DFT results

With r2SCAN, we obtain for CaMn2Si2 (I4/mmm, no. 139) a formation energy of -0.49 eV per atom.
Calculations on Rb2HgTe2 (Ibam, no. 72) with r²SCAN+rVV10 yield a formation energy of -0.90 eV per atom.
Calculations on NiHf2N2 (I4/mmm, no. 139) with r2SCAN yield a formation energy of -1.56 eV per atom.
Calculations on Li2NiMnO4 (P2/m, no. 10) with r²SCAN+U yield a formation energy of -1.92 eV per atom.
With r2SCAN, we obtain for CsAsS2 (Cc, no. 9) a formation energy of -0.79 eV per atom.
Calculations on Mo2ClF5 (I-4m2) with r²SCAN+U yield a formation energy of -2.50 eV per atom.
Calculations on BiAuSCl2 (Cmcm, no. 63) with r²SCAN+D3 yield a formation energy of -0.68 eV per atom.
Calculations on BiSc4O4Br (Imma) with r2SCAN yield a formation energy of -2.94 eV per atom.
With r2SCAN, we obtain for BeSi4As2 (I41/amd) a formation energy of -0.15 eV per atom.
Calculations on LiVTc2O6 (Pnnm, no. 58) with r²SCAN+U yield a formation energy of -2.00 eV per atom.
With r2SCAN, we obtain for LiIn5Se8 (P-42m, no. 111) a formation energy of -0.79 eV per atom.
Calculations on Co3F7 (P-1, no. 2) with r²SCAN+U yield a formation energy of -2.21 eV per atom.